Formula & Symmetry & Theory & Result & measured \\
\hline
Be1 Ni1 O6 Y2 & Fm-3m, cubic & r²SCAN+U & mass density 6.02 g/cc & - \\
I1 Na2 Ni1 O6 & P2_1/c, monoclinic & r²SCAN+U & mass density 4.95 g/cc & - \\
Cs1 Fe1 Mn1 Se3 & C222_1, orthorhombic & r²SCAN+rVV10 & mass density 4.93 g/cc; energy relative to competing phases 46 meV/atom; cohesive energy per atom 3.79 eV per atom & - \\
Al2 Ge2 Mg1 & P-3m1, trigonal & GGA-PBE & mass density 3.69 g/cc; energy relative to competing phases -3 meV/atom; cohesive energy per atom 3.25 eV per atom; Fermi-level density of states 0.21 per eV per atom & - \\
Mn1 Si6 V2 & C222, orthorhombic & r2SCAN meta-GGA & mass density 4.96 g/cc; energy relative to competing phases 16 meV/atom; cohesive energy per atom 4.88 eV per atom; Fermi-level density of states 0.24 per eV per atom & - \\
B1 N1 U2 & R-3m, rhombohedral & r2SCAN meta-GGA & mass density 14.80 g/cc; cohesive energy per atom 6.35 eV per atom; Fermi-level density of states 1.117 per eV per atom & - \\
Tb3BO6 & Cmc21 & GGA-PBE & mass density 7.66 g/cc; energy relative to competing phases 80 meV/atom & - \\
Ge1 Pd1 Sc1 & P-62m, hexagonal & r2SCAN meta-GGA & mass density 7.25 g/cc; energy relative to competing phases -62 meV/atom; cohesive energy per atom 4.98 eV per atom; Fermi-level density of states 0.59 per eV per atom & - \\
half-Heusler TiIrSb & F-43m, cubic & r2SCAN meta-GGA & mass density 10.40 g/cc; energy relative to competing phases -234 meV/atom; cohesive energy per atom 5.72 eV per atom & - \\
barium chromate & I4_1/a, tetragonal & r2SCAN meta-GGA & mass density 4.48 g/cc; energy relative to competing phases 27 meV/atom; cohesive energy per atom 5.37 eV per atom & BaCrO4 (Pnma): density = 4.498 g/cm³ (293 K) \\
F6 Ti1 Tl1 & R-3, rhombohedral & r2SCAN meta-GGA & mass density 4.99 g/cc; cohesive energy per atom 4.47 eV per atom & - \\
Ba2 Bi1 Gd1 O6 & R-3, rhombohedral & r2SCAN meta-GGA & mass density 7.56 g/cc; energy relative to competing phases -87 meV/atom; cohesive energy per atom 5.37 eV per atom & - \\
Ag1 As1 Zn1 & F-43m, cubic & HSE06 hybrid DFT & mass density 6.96 g/cc & - \\
Cr2 Ni1 Si6 & C222, orthorhombic & GGA-PBE & mass density 5.03 g/cc; energy relative to competing phases 203 meV/atom; cohesive energy per atom 4.64 eV per atom; Fermi-level density of states 0.41 per eV per atom & - \\
Ca2 Ge4 Mn4 Th1 & I4/mmm, tetragonal & r2SCAN meta-GGA & mass density 6.18 g/cc; energy relative to competing phases 15 meV/atom; cohesive energy per atom 4.10 eV per atom; Fermi-level density of states 0.30 per eV per atom & - \\
F1 Ga1 O4 S1 & C2/m, monoclinic & r²SCAN+rVV10 & mass density 3.61 g/cc; cohesive energy per atom 4.49 eV per atom & - \\
Li2CN2 & I4/mmm & GGA-PBE & mass density 1.50 g/cc; energy relative to competing phases -349 meV/atom; cohesive energy per atom 5.01 eV per atom & density = 1.51 g/cm³ (tetragonal) \\
NaSiAsO5 & C2/c & r2SCAN meta-GGA & mass density 4.18 g/cc; energy relative to competing phases 53 meV/atom; cohesive energy per atom 4.95 eV per atom & - \\
B4 S5 Sn2 Ti9 & P3m1, trigonal & GGA-PBE & mass density 5.23 g/cc; energy relative to competing phases 25 meV/atom; cohesive energy per atom 5.82 eV per atom; Fermi-level density of states 0.30 per eV per atom & - \\
Ba2 Cr1 O6 Os1 & R-3m, rhombohedral & r2SCAN meta-GGA & mass density 7.60 g/cc; energy relative to competing phases 7 meV/atom; cohesive energy per atom 5.67 eV per atom & - \\
Zn(SCN)2 & I-4 & r2SCAN meta-GGA & mass density 2.08 g/cc; energy relative to competing phases 284 meV/atom; cohesive energy per atom 4.60 eV per atom & - \\
Li1 O2 Pd1 & C2/m, monoclinic & r2SCAN meta-GGA & mass density 6.07 g/cc; energy relative to competing phases 176 meV/atom; cohesive energy per atom 3.91 eV per atom & - \\
Ca1 F6 Mn1 & R-3, rhombohedral & r²SCAN+U & mass density 3.13 g/cc; energy relative to competing phases -39 meV/atom & density = 3.07 g/cm³ (LiSbF6 type, powder, X-ray density) \\
MnNiSi & Pnma & r2SCAN meta-GGA & mass density 6.55 g/cc; energy relative to competing phases -73 meV/atom; cohesive energy per atom 4.71 eV per atom; Fermi-level density of states 0.24 per eV per atom & - \\